Computed values

Formula & Case & Theory & Remark & Contact hyperfine coupling to the Zn-67 nucleus [MHz] & Principal value of A(⁶⁷Zn) with the smallest magnitude [MHz] & ⁶⁷Zn HFC tensor principal value of intermediate magnitude [MHz] & Largest-magnitude principal value of the ⁶⁷Zn hyperfine tensor [MHz] \\
\hline
a-In-Zn-O (cation ratio In:Zn = 1:5) & Zn atom (neighbours O at 1.92, 1.96 and 1.97 Å; nearest metal Zn at 2.91 Å; 4.09 Å from the defect) at an O vacancy holding one H (charge 0; as H on metal; the missing O was bonded to 1 In and 3 Zn; nearest metals Zn at 1.9 Å, Zn at 2.2 Å, Zn at 2.2 Å, In at 2.7 Å and Zn at 3.1 Å) & r2SCAN & not checked against measurements; a learned potential made the glass; it may ionize in a larger cell; the isotropic part lacks core polarization; this form is never the stable one in HSE06 & 159 & 151 & 154 & 172 \\